Ni (Fm-3m), [011] step on the (100) surface, no reconstruction, monolayer-high, from the (5 -1 1) vicinal surface with 6.1 Å wide terraces by RPBE on rescaled PBEsol geometries (remark: such dipoles came out smaller than the few measured ones) -> step dipole per period along the edge (positive values lower the work function) 0.073 D
WSi<sub>2</sub>, [1-11] step on the (110) surface, unreconstructed single-height step, C11b lattice, vicinal (4 3 -1) slab with 13.7 Å terraces, edge termination ranked third in PBEsol energy at midway μ, least coordinated atom W (5 neighbours), off-stoichiometric, missing 1 Si atom per period by RPBE on rescaled PBEsol geometries (remark: such dipoles came out smaller than the few measured ones) -> step dipole per period along the edge (positive values lower the work function) 0.380 D
Pt (Fm-3m), close-packed A-step edge (square microfacet) on the (111) face, no reconstruction, monolayer-high, from the (112) vicinal surface with 6.4 Å wide terraces by LDA on rescaled PBEsol geometries (remark: such dipoles came out smaller than the few measured ones) -> step dipole per period along the edge (positive values lower the work function) 0.061 D